DFT results

Within r2SCAN+rVV10, LaRuSi3 (No. 107) is found to have an electronic density of states near the Fermi level (within about 0.2 eV) of 0.354 states/eV per atom.
YPt2Pd (No. 123) was studied in LDA, where its electronic density of states near the Fermi level (within about 0.2 eV) equals 0.724 states/eV per atom and its mean Fermi velocity ⟨vF⟩ equals 3.817 10⁵ m/s.
VNb2 (I4/mmm) (on the lattice of VMo2) was studied in PBEsol, where its electronic density of states near the Fermi level (within about 0.2 eV) equals 1.332 states/eV per atom and its mean Fermi velocity ⟨vF⟩ equals 4.507 10⁵ m/s.
AuAgIn3Sn (No. 25) (at 4.5 GPa) was studied in PBEsol, where its electronic density of states near the Fermi level (within about 0.2 eV) equals 0.353 states/eV per atom.
Within OFR2, SrAlF6 (Fm-3m) (+2.4% biaxial strain in the (001) plane) is found to have an electronic density of states near the Fermi level (within about 0.2 eV) of 1.703 states/eV per atom, an energy relative to the unstrained structure of 8.020 meV per atom and a half-trace of the in-plane stress tensor (compression negative) of 2.951 GPa.
Within r2SCAN-L, TaV2C2 (No. 166) is found to have an electronic density of states near the Fermi level (within about 0.2 eV) of 0.534 states/eV per atom.
ZnAgAl2 (No. 123) was studied in r2SCAN, where its electronic density of states near the Fermi level (within about 0.2 eV) equals 0.312 states/eV per atom, its directionally averaged bare plasma frequency equals 9.854 eV, its free-carrier plasma energy in the ab plane equals 10.29 eV, its free-carrier plasma energy in the c direction equals 8.929 eV, its ρ0λ averaged over transport directions equals 6.944 10⁻¹⁶ Ω m² and its basal-plane ρλ equals 6.389 10⁻¹⁶ Ω m².
Ti2NbSi2 (P4/mbm) (+3% uniaxial strain along [110], other dimensions held) was studied in HSE06, where its electronic density of states near the Fermi level (within about 0.2 eV) equals 0.347 states/eV per atom, its energy relative to the unstrained structure equals 14.42 meV per atom and its longitudinal stress in uniaxial tension (+) or compression (−) equals 9.785 GPa.
NiCoGe2Si2 (No. 160) was studied in r2SCAN+rVV10, where its electronic density of states near the Fermi level (within about 0.2 eV) equals 0.189 states/eV per atom.
Within PBEsol, Ti2Ni (No. 140) is found to have an electronic density of states near the Fermi level (within about 0.2 eV) of 1.509 states/eV per atom.
Within r2SCAN+SOC, FrAgF5 (No. 12) (ε_biax = -1% in the (010) plane) is found to have an electronic density of states near the Fermi level (within about 0.2 eV) of 0.074 states/eV per atom.
Within AM05+U, antiperovskite Co3InN is found to have an electronic density of states near the Fermi level (within about 0.2 eV) of 0.732 states/eV per atom, an electron spin polarization in an energy window around EF of -30.02 % and a maximum spin magnetic moment on a single atom of 0.792 Bohr magnetons.